Computed values

RuMnCrAs (space group F-43m, cubic) | BEEF-vdW | net moment 1.6 μB per atom
MnFeAl4 (space group P4/mmm), (101) surface, 5.6 Å film | PBEsol+SOC (remark: doubtful) | net moment 0.6 μB per atom
FeMnBaAs2 (space group I-4m2, tetragonal), (100) face, thickness t = 7.9 Å | WC (remark: doubtful) | net moment 1.2 μB per atom
La4Ni3Pt3Mn2Si8 (space group C2) | DFT (LDA) | net moment 0.2 μB per atom
BiU2N2 (space group I4/mmm, tetragonal), (101) face, thickness t = 11.0 Å | DFT-PBEsol | net moment 0.6 μB per atom
PtCoFe (space group Cmcm, orthorhombic) | DFT-r2SCAN | net moment 1.7 μB per atom
USb (space group Pm-3m), (110) surface, 10.4 Å film | DFT (LDA) | net moment 1.3 μB per atom
GdGa2 (space group P6/mmm), (11-20) surface, 8.4 Å film | DFT-HSE06 | net moment 2.5 μB per atom
Ni3PtFe2Mn4 (space group P4mm, tetragonal), (110) face, thickness t = 6.0 Å | HISS | net moment 2.5 μB per atom
CoBa2B2O6 (space group C2/m, monoclinic), (100) face, thickness t = 8.3 Å | DFT-HSE06 (remark: not the ground state) | net moment 0.3 μB per atom
MnIn (space group P4/mmm) | PBEsol+SOC | net moment 1.4 μB per atom
MnCo4Al5 (space group P4/mmm), (110) surface, 4.0 Å film | HISS | net moment 1.1 μB per atom